First-principles data

At the DFT (r2SCAN) level, double perovskite Sr₂MnMoO₆ (P2₁/c, No. 14) shows a formation energy of -2.68 eV atom⁻¹. According to r²SCAN+rVV10, IrOF₄ (C222₁, No. 20) has an average volume per atom of 12.6 Å³/atom.